Computed values

[vdW-DF-cx] Sn₂Hf₂Se₇S (#8) (remark: doubtful: it includes the strain energy of another functional's geometry): energy of mixing from HfSnS4 and HfSnSe4 in the P3m1 structure = -9.229 meV/atom